First-principles data

r²SCAN+rVV10 run on H-covered Si(110) surface, apart from the reacting sites, reaction BCl3(g) → BCl2* + Cl* (dissociative adsorption) at two top atoms that surface each other across a trough (bare Si and bare Si), 1.25 nm² surface cell finished: ZPE contribution to the overall reaction energy, from the separated reactants to the product = 0.04 eV